At the r2SCAN level, chalcopyrite silver indium selenide (110) in I-42d (8.6 Å film) shows a calculated direct gap E_g,dir of 1.444 eV. Experimentally, bulk AgInSe2 (chalcopyrite, I-42d) has a band gap of 1.24 eV. At the PBE level, a neutral Co-on-Si antisite (next to 4 Ni) in CoNiSi4 in R-3m (48-atom cell) shows a mean density of states in a window of roughly ±0.4 eV centred on E_F of 0.315 states/eV per atom, a spin polarisation of the electronic states near the Fermi level of -12.29 %, a total spin magnetic moment of the cell of 1.766 μB and a maximum site-projected spin moment of 1.238 μB. According to PET-MAD-S 1.6 (machine-learned potential), IrPtSi₂ (100) in Pmn2₁ (3.5 Å film) has a surface energy σ of 1.48 J m⁻². According to PBEsol, a neutral phosphorus antisite on the nitrogen site in GaAlNP in Pmm2 (32-atom cell, from the pure elements) has a formation energy E_f of 0.45 eV. According to PET-OMAD-S+D3(BJ) (machine-learned potential), a tin atom occupying an indium lattice site (site 1 of 2) in Sc₄In₃N₇ in C2/m (1 in 6) has a substitution energy of -0.06 eV. At the PBE level, a neutral silicon antisite on the tin site in SnSiO₄ in C222₁ (24-atom cell) shows a calculated largest spacing between adjacent energy levels near the Fermi level of 3.160 eV and a calculated gap between the highest occupied and lowest unoccupied levels of 3.160 eV. At the LDA level, ZrPtSi in F-43m shows a calculated band gap E_g of 1.40 eV. At the r2SCAN level, a (0001) film of Ru (about 13 Å thick, with Fe for the outermost Ru) shows a net magnetization of 0.96 μB per atom.